Computed values

Task: estimate the hybrid DFT (HSE06) result for rhombohedral CsSrCaO₆I (space group R3) (remark: doubtful: it includes the strain energy of another functional's geometry).
Answer: energy of mixing from CsSr2O6I and CsCa2O6I in the R3 structure -11.06 meV/atom